Simulation summary

1. cyclo[C(CH$_2$CH$_3$)(SiI$_2$)CHCHCHCH]* → EtCp* + SiI$_2$* on Co/Si-terminated CoSi$_2$(110): r2SCAN+rVV10//rev-vdW-DF2 (remark: not checked against measurements; an adsorbate has partly split) reaction energy (each species adsorbed separately) 0.09 eV
2. dissociation of adsorbed CH$_3$CH$_2$I to adsorbed CH$_2$CH$_2$I and H on Ru(0001) with 2.5 preadsorbed acetylacetonate ligands per nm², 1.59 nm² cell, acac: acetylacetonate: optB88-vdW//rev-vdW-DF2 (remark: not checked against measurements; an adsorbed state may be short-lived) reaction energy (each species adsorbed separately) 0.89 eV
3. the reaction HCOOH* → COOH* + H* on Mo(110) precovered with 2.7 N(CH3)2 per nm², 1.12 nm² cell: optB88-vdW//rev-vdW-DF2 (remark: not checked against measurements) reaction energy (each species adsorbed separately) -0.62 eV
4. surface reaction BF$_3$_ads → BF$_2$_ads + F_ads on single-crystal Rh(100): rev-vdW-DF2 (remark: not checked against measurements) reaction energy (each species adsorbed separately) 0.54 eV